First-principles data

Task: estimate the r²SCAN+U result for Ce6PuO12 (R-3, No. 148).
Answer: magnetization 0.31 T and spin polarization P at the Fermi energy 100 %

Task: estimate the DFT-r2SCAN result for LaYGaAl (Amm2).
Answer: magnetization 0.043 T and spin polarization P at the Fermi energy 6 %

Task: estimate the DFT-r2SCAN result for Na2LaPuS4 (P2/m, No. 10).
Answer: magnetization 0.29 T

Task: estimate the r²SCAN+U result for NiPtTaO6 (P42nm, No. 102).
Answer: magnetization 0.35 T and spin polarization P at the Fermi energy -43 %

Q: What does DFT-r2SCAN give for Ti5WGa4 (P4/mmm, No. 123)?
A: The magnetization is 0.070 T and the spin polarization P at the Fermi energy is -11 %.

Task: estimate the r²SCAN+rVV10 result for Na7Ba14CaN6 (R-3c, No. 167).
Answer: magnetization 0.004 T and spin polarization P at the Fermi energy -5 %

Task: estimate the r²SCAN+rVV10 result for Rb3La2NpSe6 (C2/m, No. 12).
Answer: magnetization 0.12 T

Q: What does DFT-r2SCAN give for Nb3Co4B7 (Cmcm, No. 63)?
A: The magnetization is 0.12 T and the spin polarization P at the Fermi energy is -6 %.

Q: What does r²SCAN+rVV10 give for CsBeVTe3 (P21/m)?
A: The magnetization is 0.12 T.

Q: What does DFT-r2SCAN give for ZrTi3Zn8 (P3m1, No. 156)?
A: The magnetization is 0.34 T and the spin polarization P at the Fermi energy is -5 %.

Task: estimate the DFT-r2SCAN result for Ti6IrPt (Pm-3, No. 200).
Answer: magnetization 0.074 T and spin polarization P at the Fermi energy 2 %

Task: estimate the DFT-r2SCAN result for ZrMnZn17 (R3m).
Answer: magnetization 0.17 T and spin polarization P at the Fermi energy -2 %

Q: What does DFT-r2SCAN give for LiCo5Al6 (Cmmm, No. 65)?
A: The magnetization is 0.062 T and the spin polarization P at the Fermi energy is 22 %.

Task: estimate the DFT-r2SCAN result for La4Ir2F (Fd-3m, No. 227).
Answer: magnetization 0.044 T and spin polarization P at the Fermi energy 15 %

Q: What does r²SCAN+U give for K2CdNp3O12 (P-1)?
A: The magnetization is 0.034 T.

Q: What does r²SCAN+U give for Ba3U2PuO9 (Cm, No. 8)?
A: The magnetization is 0.36 T.

Q: What does DFT-r2SCAN give for V2Mn3Ga (Cmmm)?
A: The magnetization is 0.59 T and the spin polarization P at the Fermi energy is 39 %.

Q: What does r²SCAN+U give for LaCrO4 (P21/c)?
A: The magnetization is 0.14 T.

Q: What does r²SCAN+U give for Ce2SF4 (R-3m, No. 166)?
A: The magnetization is 0.21 T.

Task: estimate the DFT-r2SCAN result for YCo3 (R-3m, No. 166).
Answer: magnetization 0.80 T and spin polarization P at the Fermi energy -51 %
In experiments on it, the saturation moment per atom is 0.38 μB (crystalline, average Co moment).

Q: What does r²SCAN+rVV10 give for SrRhBi2 (P4/nmm, No. 129)?
A: The magnetization is 0.042 T and the spin polarization P at the Fermi energy is 9 %.

Q: What does r²SCAN+rVV10 give for C26H18Mn4N20O10 (P-1, No. 2)?
A: The magnetization is 0.009 T and the spin polarization P at the Fermi energy is -22 %.

Q: What does DFT-r2SCAN give for Cr2Co5Ni4 (C2/m, No. 12)?
A: The magnetization is 1.02 T and the spin polarization P at the Fermi energy is -36 %.

Task: estimate the DFT-r2SCAN result for rhombohedral Y2Fe17N3.
Answer: magnetization 1.88 T and spin polarization P at the Fermi energy 10 %
As measured, Y2Fe17N3 (phase not stated) has a saturation magnetisation of 1.47 T.

Task: estimate the DFT-r2SCAN result for FeNiPt2 (Pmmm).
Answer: magnetization 1.06 T and spin polarization P at the Fermi energy -59 %

Q: What does r²SCAN+U give for Ba2CuOsO6 (I4/mmm, No. 139)?
A: The magnetization is 0.25 T and the spin polarization P at the Fermi energy is 88 %.

Task: estimate the DFT-r2SCAN result for SrIrF6 (R-3, No. 148).
Answer: magnetization 0.091 T

Q: What does r²SCAN+U give for Hg3VTe2F6 (C2/m, No. 12)?
A: The magnetization is 0.047 T.

Q: What does DFT-r2SCAN give for VMn2Co (P4/mmm, No. 123)?
A: The magnetization is 1.15 T and the spin polarization P at the Fermi energy is -40 %.

Q: What does r²SCAN+U give for LaNpO2Cl2 (P4mm, No. 99)?
A: The magnetization is 0.41 T.

Q: What does DFT-r2SCAN give for Li2Cu2PuS4 (C2/m, No. 12)?
A: The magnetization is 0.28 T.

Q: What does DFT-r2SCAN give for Ti4TaBi2 (I4/mcm, No. 140)?
A: The magnetization is 0.044 T and the spin polarization P at the Fermi energy is -11 %.